According to r2SCAN+rVV10, the band of the bend of OH bonded to Si (mixed with the Si-O stretch of OH bonded to Si; the 3rd highest in wavenumber of 3 such; 2 modes per cell) at the reacting site before the step Sn-O-H* + HfCl4 → Sn-O-HfCl3* + HCl (earlier: SnCl4 binds at O-H and loses Cl as HCl, then H2O replaces the grafted group's Cl with OH, releasing HCl (three times)) on α-cristobalite SiO2(101) with 4.9 single silanols per nm² (1.6 nm² cell) (remark: such values missed their lab check in r2SCAN+rVV10) has a lowest harmonic frequency in the band of 873 cm⁻¹, a highest harmonic frequency in the band of 900 cm⁻¹, a harmonic frequency (E ⊥ surface) of 898 cm⁻¹ and a harmonic wavenumber for an electric field parallel to the surface of 878 cm⁻¹.

According to r2SCAN+rVV10, the band of the antisymmetric deformation of CH3 bonded to Ru and Si (mixed with the antisymmetric deformation of CH3 bonded to Si; the higher in wavenumber of 2 such; 2 modes per cell) at the reacting site before the step SiMe3* → SiMe2* + Me* (earlier: SiMe3(NMe2) dissociates at its bond to NMe2) on bare (0001)-oriented Ru (1.0 nm² surface cell) (remark: such values missed their lab check in r2SCAN+rVV10) has a lowest harmonic frequency in the band of 1421 cm⁻¹ and a highest harmonic frequency in the band of 1433 cm⁻¹.

At the r2SCAN+rVV10 level, the band of the antisymmetric La-O stretch of O bonded to three La and Si (2 modes per cell) at the reacting site after the step SiMe3(NMe2) → SiMe3* + NMe2* on uncovered hexagonal La2O3(0001) (1.2 nm² surface cell) (remark: such values missed their lab check in r2SCAN+rVV10; the product may have lower forms; less sure, as it couples to atoms that were held) shows a lowest harmonic frequency in the band of 344 cm⁻¹ and a highest harmonic frequency in the band of 351 cm⁻¹.

At the r2SCAN+rVV10 level, the band of the rock of GeH3 bonded to Ge (2 modes per cell) at the reacting site after the step GeH4(g) → GeH3* + H* (at the two atoms of one dimer (bare Ge and bare Ge)) on clean (2 × 1) Ge(001) surface (2.6 nm² surface cell) (remark: the product may have lower forms) shows a lowest harmonic frequency in the band of 454 cm⁻¹ and a highest harmonic frequency in the band of 462 cm⁻¹.

According to r2SCAN+rVV10, the band of the bend of CH bonded to two C and Ru (the 5th highest in wavenumber of 6 such; 2 modes per cell) at the reacting site after the step RuCp2 → Ru(C5H5)* + C5H5* on bare (111)-oriented Cu (0.9 nm² surface cell) (remark: such values missed their lab check in r2SCAN+rVV10; the product may have lower forms) has a lowest harmonic frequency in the band of 877 cm⁻¹ and a highest harmonic frequency in the band of 892 cm⁻¹.